{"compound": "SrGa₅", "space_group": "P6/mmm", "system": "(10-10) face, film thickness 11.8 Å", "method": "r2SCAN meta-GGA", "nearest-neighbor distance averaged over all atoms [angstrom]": 2.730, "slab thickness between the outermost nuclei [angstrom]": 10.28, "closest atom–atom distance [angstrom]": 2.583}
{"compound": "ZrV₂Ru₃", "space_group": "P4/mmm", "method": "SevenNet-0 (machine-learned potential)", "K_0 [GPa]": 208}
{"compound": "Ca₂RhPt₃Ga₄", "space_group": "P-4m2", "system": "neutral Pt vacancy (4-fold site), relative to the pure elements, supercell of 30 atoms", "method": "GAM", "remark": "doubtful: it includes the strain energy of another functional's geometry", "E_f [eV]": 1.5}
{"compound": "Ca2AgC", "space_group": "Cmcm", "method": "PET-MAD-S 1.6 (machine-learned potential)", "shear modulus (VRH average) [GPa]": 17.85, "Young's modulus E in the Hill approximation [GPa]": 47.35, "ω_max(Γ) of the simulation cell [1/cm]": 444.4, "Poisson's ratio (Hill)": 0.326, "longitudinal acoustic velocity (polycrystalline average) [km/s]": 4.254, "aggregate shear-wave velocity V_S [km/s]": 2.161}
{"compound": "BaOsFeO₆", "space_group": "P312", "method": "HSE06 hybrid DFT", "remark": "doubtful: the run may have ended in a false, metastable or unconverged electronic or spin state", "net spin moment [μB/atom]": 0.0}
{"compound": "TaAu₄", "space_group": "I4/mmm", "system": "Nb incorporated on the Ta sublattice, 1/5 substitution", "method": "r2SCAN meta-GGA", "DOS within ~0.4 eV of E_F [states/eV per atom]": 0.434}
{"compound": "Ru₃Co", "space_group": "P6₃/mmc", "system": "(0001) face, film thickness 4.2 Å", "method": "GGA-PBEsol", "vacuum work function [eV]": 5.2}
{"compound": "Y2Sc2O", "space_group": "P4/mmm", "system": "Lu substituting for Sc (12-fold site), 1 in 12", "method": "GGA-PBEsol", "DOS within ~0.4 eV of E_F [states/eV per atom]": 1.089}
{"compound": "PdSnSe₂", "system": "(11-20) thin film, ~8 Å thick, indexed on the ordered crystal's axes", "method": "mBEEF", "vacuum work function [eV]": 4.6}
{"compound": "Cs₂SCl₄Br₂", "space_group": "I4/mmm", "method": "PET-OMat-S (machine-learned potential)", "remark": "without LO-TO splitting", "highest phonon wavenumber at q = 0 (without LO–TO splitting) [1/cm]": 324}
{"compound": "Hf₄MoPd", "space_group": "P4/mmm", "system": "(110) face, film thickness 7.0 Å", "method": "GGA-PBEsol", "surface energy σ [J/m²]": 2.0}
{"compound": "HfZr3Se6Te2", "space_group": "P3m1", "system": "P substituting for Se (site 2 of 6), 1 in 18", "method": "r²SCAN+D3(BJ)", "unit cell dimension a [angstrom]": 3.809, "unit-cell edge length c [angstrom]": 25.38, "mean dopant–neighbour distance over the 3 closest atoms [angstrom]": 2.509, "volume change per atom [%]": -0.753}
{"compound": "Ba2AgZn3In4", "space_group": "C222", "system": "Al substituting for In (site 2 of 3), 1 in 12", "method": "HISS", "DOS within ~0.4 eV of E_F [states/eV per atom]": 0.447}
{"compound": "In4AlP4As", "space_group": "Imm2", "system": "Cd substituting for In (site 3 of 4), 1 in 12", "method": "HSE06 hybrid DFT", "remark": "doubtful: it includes the strain energy of another functional's geometry", "energy of substitution [eV]": 1.4}
{"compound": "Ca₆Sn₂O", "space_group": "P-3m1", "system": "(10-10) face, film thickness 11.9 Å", "method": "GGA-PBEsol", "calculated band gap [eV]": 0.2}
{"compound": "SiN₂", "space_group": "Pa-3", "system": "(001) face, film thickness 4.4 Å", "method": "r2SCAN meta-GGA", "IP [eV]": 6.0}